| crystal | symmetry | system | method | remark | result |
|---|---|---|---|---|---|
| K6Na6BiSb3 | Cm | - | PET-OMat-S (machine-learned potential) | - | bulk modulus 14 GPa |
| WMoVSe6 | - | neutral Mo-on-Se antisite (next to 2 Mo and 1 W) in a sheet, 27-atom cell | r²SCAN | doubtful | ionization potential 4.8 eV |
| tetragonal MgHfNi2Bi2 | I-42d | (110) facet, 4.4-Å-thick slab | HISS | - | theoretical band gap 0.6 eV |
| tetragonal TaW6Al | P4/mmm | neutral Ta monovacancy, 32 atoms per supercell, pure elements as reference | GGA-PBEsol | - | defect formation energy 4.0 eV |
| orthorhombic FeCoNi3 | Cmcm | (001) facet, 6.9-Å-thick slab | MEAM (force field) | - | surface energy 2.1 J/m² |
| orthorhombic Zn3In2Ge3N8 | Cmm2 | - | r²SCAN | - | density of states within about 0.4 eV of the Fermi level 0.070 states/eV per atom |
| Ga6AlAs7 | R3 | neutral Ga vacancy (site 1 of 2), 42-atom cell, from the pure elements | GGA-PBEsol | doubtful | defect formation energy 3.1 eV |
| trigonal SrZnBiH | P3m1 | - | HSE | - | energy of formation -0.6 eV per atom |
| tetragonal Co3Ni | I4/mmm | (100) facet, 7.0-Å-thick slab | HSE | - | net moment 1.7 μB per atom |
| monoclinic ScBi3O6 | P2_1/c | Hf substituting for Bi (6-fold site), 1/12 substitution | HSE | - | theoretical widest gap near the Fermi level 1.484 eV; theoretical gap between filled and empty levels 1.484 eV; net spin moment of the cell 1 μB; largest spin moment on one atom 0.234 μB |
| orthorhombic Ti5Al11 | Pmm2 | Zn substituting for Al (site 2 of 11), with 9.09% zinc | r²SCAN-L | - | density of states within about 0.4 eV of the Fermi level 0.751 states/eV per atom |
| trigonal CaIn2Ge2 | P-3m1 | (11-20) facet, 6.6-Å-thick slab | GGA-PBEsol | - | density of states within about 0.2 eV of the Fermi level 0.334 states/eV per atom |
| tetragonal MgHfPt2Bi2 | I-42d | - | r²SCAN-L | doubtful: it includes the strain energy of another functional's geometry | energy of formation -0.6 eV per atom |
| orthorhombic antiperovskite Ba3SiO | - | neutral Cu at an interstitial site, 40 atoms per supercell, pure elements as reference | r²SCAN | doubtful: a label or description may not fit the structure that was computed | defect formation energy 1.0 eV |
| monoclinic ZrNbNiP | P2_1/m | (010) facet, 5.3-Å-thick slab | DFT-LDA | - | work function 4.0 eV |
| monoclinic YAu6Al | C2/m | (010) facet, 4.3-Å-thick slab | GGA-PBEsol | - | mean distance to the nearest neighbour 2.699 Å; distance between the film's outermost nuclei 2.522 Å; shortest distance between two atoms 2.577 Å |
| monoclinic Co2V2O7 | C2/m | (010) facet, 8.5-Å-thick slab | r²SCAN | doubtful: the cell isn't fully relaxed | electron affinity 5.0 eV |
| orthorhombic CrMnO4 | Cmcm | Fe substituting for Cr, 1/6 substitution | HSE | not the ground state; doubtful: the cell isn't fully relaxed | theoretical widest gap near the Fermi level 1.518 eV; theoretical gap between filled and empty levels 1.518 eV; net spin moment of the cell 32 μB; largest spin moment on one atom 4.274 μB |
| trigonal Ir2Co3Ag | P3m1 | - | HSE | - | net moment 1.2 μB per atom |
| hexagonal IrCo6Ni | P-6m2 | neutral H at an interstitial site, 24-atom host supercell | r²SCAN | - | density of states within about 0.4 eV of the Fermi level 0.742 states/eV per atom; spin polarisation near the Fermi level -54.87 %; net spin moment of the cell 36.57 μB; largest spin moment on one atom 1.938 μB |
| HfPtGa6 | R-3m | Ta substituting for Hf, 25% Ta | r²SCAN | - | lattice constant a 8.534 Å; lattice constant c 7.005 Å; mean distance from the doped site to its 6 nearest neighbours 2.657 Å; change in volume per atom 0.574 % |
| tetragonal Y2HfGa2 | P4/mbm | (100) facet, 14.5-Å-thick slab | r²SCAN+SOC | - | density of states within about 0.2 eV of the Fermi level 0.982 states/eV per atom |
| NaYSSe | R3m | (11-20) surface, 8.0 Å film | DFT-LDA | - | ionization potential 5.0 eV |
| monoclinic Zr3CoBi | P2_1/m | (010) facet, 7.9-Å-thick slab | GGA-PBEsol | - | work function 3.7 eV |